compound, theory, remark, result, expt.
monolayer α-In2Se3 (octahedral In down) on NbS2, r²SCAN+rVV10 with HSE06 band edges, "this method failed a lab check: a barrier's change between two contacts, against spectra", n-type Schottky barrier height 0.742 eV; p-type Schottky barrier height 0.796 eV, -
hexagonal V₂GaC(0001) contact to cubic GaAs(111)B, r²SCAN+rVV10 with HSE06 band edges, this method failed a lab check: a barrier's change between two metals on one substrate, n-type Schottky barrier height 0.672 eV; p-type Schottky barrier height 0.634 eV, -
P-3m1 PtSe2(0001) on Fm-3m K2Te(111), r²SCAN+rVV10 with HSE06 band edges, this method failed a lab check: a barrier's change between two metals on one substrate, n-type Schottky barrier height 2.43 eV; p-type Schottky barrier height 0.354 eV, -
cubic NdZn(110) contact to HfO₂(011) [Pbca], r²SCAN+rVV10 with HSE06 band edges, this method failed a lab check: a barrier's change between two metals on one substrate; 4f levels left out, n-type Schottky barrier height 1.34 eV; p-type Schottky barrier height 4.67 eV, -
cubic FeNi₃(110) contact to cubic MgO(100), r²SCAN+rVV10 with HSE06 band edges, this method failed a lab check: a barrier's change between two metals on one substrate, n-type Schottky barrier height 3.28 eV; p-type Schottky barrier height 3.41 eV, -
IrGe on InGaAs2(001), r²SCAN with HSE06 band edges, this method failed a lab check: a barrier's change between two contacts on one III–V crystal; this method failed a lab check: a barrier's change between two nitrides or other such compounds on Si or Ge, n-type Schottky barrier height 0.104 eV; p-type Schottky barrier height 0.415 eV, -
cubic Pd(110) contact to cubic CdTe(110), r²SCAN+rVV10 with HSE06 band edges, this method failed a lab check: a barrier's change between two metals on one substrate, n-type Schottky barrier height 0.198 eV; p-type Schottky barrier height 1.09 eV, "Pd on CdTe: Schottky barrier for electrons = 0.86 eV (300 K, n-type; average where reported values spread)"
hexagonal TaSi₂(0001) contact to hexagonal BN(0001), r²SCAN+rVV10 with HSE06 band edges, this method failed a lab check: a barrier's change between two metals on one substrate, n-type Schottky barrier height 2.53 eV; p-type Schottky barrier height 2.98 eV, -
orthorhombic YGe(010) contact to cubic NaBr(110), r²SCAN+rVV10 with HSE06 band edges, this method failed a lab check: a barrier's change between two metals on one substrate, n-type Schottky barrier height 0.397 eV; p-type Schottky barrier height 4.94 eV, -
ZrO₂(210) (polar orthorhombic hafnia structure) covered by Rh(111), r²SCAN+rVV10 with HSE06 band edges, -, n-type Schottky barrier height 2.53 eV, -
"cubic NiSi₂(111) contact to cubic ZnS(111)B, coincidence cell 3", r²SCAN+rVV10 with HSE06 band edges, this method failed a lab check: a barrier's change between two metals on one substrate, n-type Schottky barrier height 1.54 eV; p-type Schottky barrier height 1.86 eV, -
W on InAs(110), r²SCAN with HSE06 band edges, this method failed a lab check: a barrier's change between two contacts on one III–V crystal; this method failed a lab check: a barrier's change between two nitrides or other such compounds on Si or Ge, n-type Schottky barrier height -0.304 eV; p-type Schottky barrier height 0.553 eV, -
"cubic PtIn₂(111) contact to cubic BeS(111)A, coincidence cell 2", r²SCAN+rVV10 with HSE06 band edges, this method failed a lab check: a barrier's change between two metals on one substrate, n-type Schottky barrier height 1.93 eV; p-type Schottky barrier height 2.14 eV, -
Mg₂SiO₄(100) (olivine type) covered by Mo(110), r²SCAN+rVV10 with HSE06 band edges, -, n-type Schottky barrier height 2.77 eV, -
VS₂ contact to single-layer InSe, r²SCAN+rVV10 with HSE06 band edges, "this method failed a lab check: a barrier's change between two contacts, against spectra", n-type Schottky barrier height 1.35 eV; p-type Schottky barrier height 1.06 eV, -
tetragonal CoPt(001) contact to cubic MgO(100), r²SCAN+rVV10 with HSE06 band edges, this method failed a lab check: a barrier's change between two metals on one substrate, n-type Schottky barrier height 4.20 eV; p-type Schottky barrier height 2.50 eV, -
P63/mmc Co(10-10) on Pm-3m KMgF3(100), r²SCAN+rVV10 with HSE06 band edges, this method failed a lab check: a barrier's change between two metals on one substrate, n-type Schottky barrier height 4.22 eV; p-type Schottky barrier height 5.57 eV, -
NbS₂ contact to single-layer phosphorene, r²SCAN+rVV10 with HSE06 band edges, "this method failed a lab check: a barrier's change between two contacts, against spectra", n-type Schottky barrier height 1.37 eV; p-type Schottky barrier height 0.150 eV, -
tetragonal Mo₂N(001) contact to cubic BeS(100), r²SCAN+rVV10 with HSE06 band edges, this method failed a lab check: a barrier's change between two metals on one substrate, n-type Schottky barrier height 1.66 eV; p-type Schottky barrier height 2.41 eV, -
trigonal PtSe₂(0001) contact to trigonal Se(101̄0), r²SCAN+rVV10 with HSE06 band edges, this method failed a lab check: a barrier's change between two metals on one substrate, n-type Schottky barrier height 0.949 eV; p-type Schottky barrier height 0.626 eV, -
hexagonal MoC(101̄0) contact to cubic Y₃Al₅O₁₂(110), r²SCAN+rVV10 with HSE06 band edges, this method failed a lab check: a barrier's change between two metals on one substrate, n-type Schottky barrier height 3.45 eV; p-type Schottky barrier height 2.80 eV, -
Cr(110) on Ta2O5(100) (B-type pentoxide structure), r²SCAN+rVV10 with HSE06 band edges, -, n-type Schottky barrier height 0.930 eV, -
Y/AlAs(110) interface, r²SCAN with HSE06 band edges, this method failed a lab check: a barrier's change between two contacts on one III–V crystal; this method failed a lab check: a barrier's change between two nitrides or other such compounds on Si or Ge, n-type Schottky barrier height 0.456 eV; p-type Schottky barrier height 1.54 eV, -
La₂O₃(0001) (A-type sesquioxide type) covered by V(110), r²SCAN+rVV10 with HSE06 band edges, -, n-type Schottky barrier height 0.998 eV, -
amorphous TiO₁.₂₂N₀.₅₂/4H-SiC gate stack, r²SCAN with hybrid band edges, a learned potential made the glass; this method failed a lab check: barrier for electrons, conduction band step from the semiconductor to the insulator -0.829 eV, -
RuO₂(110) contact to single-layer MoS₂, r²SCAN+rVV10 with HSE06 band edges, "this method failed a lab check: a barrier's change between two contacts, against spectra", n-type Schottky barrier height 1.16 eV; p-type Schottky barrier height 0.919 eV, -
"cubic Al(100) contact to tetragonal HfSiO₄(101), coincidence cell 3", r²SCAN+rVV10 with HSE06 band edges, this method failed a lab check: a barrier's change between two metals on one substrate, n-type Schottky barrier height 2.97 eV; p-type Schottky barrier height 4.32 eV, -
hexagonal Hf(0001) contact to cubic Na₂O(111), r²SCAN+rVV10 with HSE06 band edges, this method failed a lab check: a barrier's change between two metals on one substrate, n-type Schottky barrier height 2.24 eV; p-type Schottky barrier height 1.36 eV, -
AuGa₂/GaP(001) interface, r²SCAN with HSE06 band edges, this method failed a lab check: a barrier's change between two contacts on one III–V crystal; this method failed a lab check: a barrier's change between two nitrides or other such compounds on Si or Ge, n-type Schottky barrier height 1.44 eV; p-type Schottky barrier height 0.795 eV, -
cubic ZrN(100) contact to cubic RbF(100), r²SCAN+rVV10 with HSE06 band edges, this method failed a lab check: a barrier's change between two metals on one substrate, n-type Schottky barrier height 0.259 eV; p-type Schottky barrier height 7.48 eV, -
CaF₂(110) (fluorite type) covered by La(001), r²SCAN+rVV10 with HSE06 band edges, -, n-type Schottky barrier height 2.03 eV, -
cubic K(100) contact to orthorhombic Bi₂GeO₅(100), r²SCAN+rVV10 with HSE06 band edges, this method failed a lab check: a barrier's change between two metals on one substrate, n-type Schottky barrier height 0.562 eV; p-type Schottky barrier height 2.97 eV, -